{"compound": "Ti6CuTeSe", "space_group": "P-6", "method": "hybrid DFT (HSE06)", "formation enthalpy [eV per atom]": -0.51}
{"compound": "CdInAsTe", "space_group": "R3m", "method": "SG4", "formation enthalpy [eV per atom]": -0.20}
{"compound": "Al2SnTe", "space_group": "I-42d", "method": "DFT (PBEsol)", "formation enthalpy [eV per atom]": -0.06}
{"compound": "TiWCoAl6", "space_group": "P2", "method": "DFT (PBEsol)", "formation enthalpy [eV per atom]": -0.16}
{"compound": "Zr2FeRh", "space_group": "Fm-3m", "method": "DFT (r2SCAN)", "formation enthalpy [eV per atom]": -0.46}
{"compound": "NbTaW4CN5", "space_group": "Pm", "method": "DFT (PBEsol)", "formation enthalpy [eV per atom]": -0.66}
{"compound": "MgSe2", "space_group": "P-3m1", "method": "DFT-LDA", "formation enthalpy [eV per atom]": -0.46}
{"compound": "NaInBi", "space_group": "P1", "method": "DFT (r2SCAN)", "formation enthalpy [eV per atom]": -0.31}
{"compound": "AgAlS2", "space_group": "P3m1", "method": "RPA@r2SCAN", "formation enthalpy [eV per atom]": -0.97}
{"compound": "CaAuSb", "space_group": "P63mc", "method": "r2SCAN-L", "formation enthalpy [eV per atom]": -0.84}
{"compound": "AlGa2NAs2", "space_group": "Imm2", "method": "DFT (PBEsol)", "formation enthalpy [eV per atom]": -0.31}
{"compound": "MoRh2Al3", "space_group": "P4/mmm", "method": "DFT (r2SCAN)", "formation enthalpy [eV per atom]": -0.79}
{"compound": "HfScCu2Si2", "space_group": "P2_1/m", "method": "SG4", "remark": "doubtful: it includes the strain energy of another functional's geometry", "formation enthalpy [eV per atom]": -0.72}
{"compound": "Pt2Ta2SSe7", "space_group": "P3m1", "method": "r2SCAN+D3(BJ)", "formation enthalpy [eV per atom]": -0.68}
{"compound": "C10H12As2", "space_group": "P-1", "method": "optB86b-vdW", "remark": "doubtful: it includes the strain energy of another functional's geometry", "formation enthalpy [eV per atom]": 0.07}
{"compound": "Au5Pd2Zn", "space_group": "I4/mmm", "method": "MACE-MPA-0 (machine-learned potential)", "formation enthalpy [eV per atom]": -0.13}